Calculated properties

platinum tin germanide (PtSnGe) [F-43m, No. 216] was studied in GGA-PBEsol, where its volumetric mass density equals 10.54 g cm⁻³ and its total density of states (TDOS) at E<sub>F</sub> equals 0.37 per eV per atom.
Within r²SCAN, TiBi2 [Fddd] is found to have a volumetric mass density of 10.61 g cm⁻³, a formation energy ΔE<sub>cp</sub> relative to the most competing phases of 2 meV/atom, an energy of cohesion of 3.24 eV per atom and a total density of states (TDOS) at E<sub>F</sub> of 0.40 per eV per atom.
A15 niobium-germanium was studied in r²SCAN, where its volumetric mass density equals 8.56 g cm⁻³, its energy of cohesion equals 6.13 eV per atom and its total density of states (TDOS) at E<sub>F</sub> equals 1.34 per eV per atom. When Nb3Ge (Pm-3n) is measured, the density is 8.47 g/cm³ (β-W type, X-ray density).
cesium lutetium fluoride (Cs<sub>3</sub>LuF<sub>6</sub>) [Fm-3m, No. 225] was studied in r²SCAN, where its volumetric mass density equals 4.79 g cm⁻³, its formation energy ΔE<sub>cp</sub> relative to the most competing phases equals 37 meV/atom and its energy of cohesion equals 4.69 eV per atom.
CsRbSnClF₃ [Pnma] was studied in r2SCAN+rVV10, where its volumetric mass density equals 4.30 g cm⁻³ and its energy of cohesion equals 3.89 eV per atom.
Within r²SCAN, the Ca-Ga-Sn compound CaGaSn [P-6m2, No. 187] is found to have a volumetric mass density of 4.86 g cm⁻³, a formation energy ΔE<sub>cp</sub> relative to the most competing phases of 37 meV/atom, an energy of cohesion of 3.29 eV per atom and a total density of states (TDOS) at E<sub>F</sub> of 0.22 per eV per atom.
LiNi2VO4 [Cmmm] was studied in r2SCAN+U, where its volumetric mass density equals 5.46 g cm⁻³ and its formation energy ΔE<sub>cp</sub> relative to the most competing phases equals 31 meV/atom.
Cs₂AgPdI₅ [#25] was studied in r2SCAN+rVV10, where its volumetric mass density equals 5.04 g cm⁻³, its formation energy ΔE<sub>cp</sub> relative to the most competing phases equals 20 meV/atom and its energy of cohesion equals 2.76 eV per atom.
Within r²SCAN, cobalt silicide (Co<sub>3</sub>Si) [Fm-3m, No. 225] is found to have a volumetric mass density of 7.99 g cm⁻³, a formation energy ΔE<sub>cp</sub> relative to the most competing phases of -1 meV/atom, an energy of cohesion of 4.95 eV per atom and a total density of states (TDOS) at E<sub>F</sub> of 0.70 per eV per atom.
ScAcSe<sub>2</sub>S [Cmcm, No. 63] was studied in r²SCAN, where its volumetric mass density equals 6.00 g cm⁻³, its formation energy ΔE<sub>cp</sub> relative to the most competing phases equals 7 meV/atom and its energy of cohesion equals 5.39 eV per atom.
strontium protactinium nitride (SrPaN<sub>2</sub>) [P6<sub>3</sub>/mmc, No. 194] was studied in GGA-PBEsol, where its volumetric mass density equals 8.78 g cm⁻³ and its total density of states (TDOS) at E<sub>F</sub> equals 0.62 per eV per atom.
Within r²SCAN, calcium magnesium fluoride (Ca<sub>5</sub>Mg<sub>2</sub>F<sub>12</sub>) [P-1, No. 2] is found to have a volumetric mass density of 2.79 g cm⁻³, a formation energy ΔE<sub>cp</sub> relative to the most competing phases of 131 meV/atom and an energy of cohesion of 5.11 eV per atom.
Ra2CuCd [R3m] was studied in r²SCAN, where its volumetric mass density equals 5.93 g cm⁻³, its formation energy ΔE<sub>cp</sub> relative to the most competing phases equals 54 meV/atom, its energy of cohesion equals 2.06 eV per atom and its total density of states (TDOS) at E<sub>F</sub> equals 0.74 per eV per atom.
tetragonal silver tetraiodomercurate(II) was studied in r2SCAN+rVV10, where its volumetric mass density equals 6.03 g cm⁻³, its formation energy ΔE<sub>cp</sub> relative to the most competing phases equals 5 meV/atom and its energy of cohesion equals 2.13 eV per atom. In the lab, it shows a density of 6.02 g/cm³.
Within r²SCAN, KYC<sub>2</sub>N<sub>4</sub> [R-3m, No. 166] is found to have a volumetric mass density of 2.72 g cm⁻³, a formation energy ΔE<sub>cp</sub> relative to the most competing phases of 101 meV/atom and an energy of cohesion of 5.71 eV per atom.
Within r2SCAN+rVV10, lutetium tin selenide (Lu<sub>2</sub>SnSe<sub>4</sub>) [Fd-3m, No. 227] is found to have a volumetric mass density of 6.34 g cm⁻³, a formation energy ΔE<sub>cp</sub> relative to the most competing phases of 97 meV/atom and an energy of cohesion of 4.89 eV per atom.